{"formula": "dangling bond of C3≡Si• type near the SiO2/4H-SiC(11-20) interface", "case": "0.8 Å into the 4H-SiC from interface 1, total charge 0, reaction: Si-H + HF → Si-F + H2", "xc": "r2SCAN+rVV10 + transition-state theory with a kT/h prefactor", "remark": "one path at one site in one model; not checked against measurements", "order of magnitude, log10(k/s⁻¹), of the forward rate with zero-point vibrational energy correction at 125 °C": -10.3, "order of magnitude, log10(k/s⁻¹), of the forward rate with zero-point vibrational energy correction at 400 °C": -0.6, "log10 k_−1 (k_−1 in s⁻¹, reverse step, ZPE-corrected) at 125 °C": -3.9, "log10 k_−1 (k_−1 in s⁻¹, reverse step, ZPE-corrected) at 400 °C": 3.2}
{"formula": "O dangling bond with one Si back-bond near the SiO2/Si0.75Ge0.25(110) interface, with the Si0.75Ge0.25 strained to Si", "case": "5.7 Å into the amorphous SiO2 from interface 1, total charge 0, reaction: O-H → bare O + H on a nearby anion", "xc": "HISS + transition-state theory with a kT/h prefactor", "remark": "one path at one site in one model; not checked against measurements", "order of magnitude, log10(k/s⁻¹), of the forward rate with zero-point vibrational energy correction at 125 °C": -20.2, "order of magnitude, log10(k/s⁻¹), of the forward rate with zero-point vibrational energy correction at 400 °C": -6.5}